According to DFT-PBE, SrPbHfTiO6 (Pmmm) has an effective mass of electrons of 0.73 m_e. According to DFT-PBE, ordered Sc$_{0.6}$In$_{0.4}$N (#12) has an effective mass of electrons of 0.49 m_e. According to DFT (LDA), S$_{2}$Se$_{3}$TeZn$_{6}$ (#6) has an effective mass of electrons of 0.09 m_e. According to rev-vdW-DF2, a 2D slab of O$_{8}$Sn$_{3}$V$_{2}$ (#5) (2L) has an effective mass of electrons of 2.59 m_e.